When rocksaline MoMgN2 (+0.8% uniaxial strain along [11-20]) is calculated with DD-r2SCANH, the computed E_g (direct) is 2.182 eV.
We ran r2SCAN on Ba2TlVO6 [Fm-3m] and found that its mean atomic volume is 14.0 Å^3/atom.
When Ca2Al2Se5 [P-3m1] is calculated with HSE06+D3, the lattice parameter a is 4.006 angstrom, the unit-cell parameter c is 16.84 angstrom, the theoretical density is 3.754 g/cm3 and the average nearest-neighbor distance ⟨d_NN⟩ is 2.526 angstrom.
When Ba2SrMn2O8 [R-3m] (+1.5% biaxial strain in the (0001) plane) is calculated with optB88-vdW+U, the largest local magnetic moment (spin contribution) is 1.852 μB.
We ran SevenNet-0 (machine-learned potential) on Sc2InAlN4 [P3m1] and found that its mean atomic volume is 14.0 Å^3/atom.
When TaScBa2O6 [P4/mmm, no. 123] is calculated with r2SCAN, the formation enthalpy is -3.48 eV atom⁻¹.
We ran SCAN+rVV10 on CdAg2SiSe2Te2 [C2, no. 5] and found that its orientationally averaged effective hole mass (harmonic average) is 0.334 m0.
We ran TPSS on Zn2SeTe [Pmn21] and found that its formation enthalpy is -0.53 eV atom⁻¹.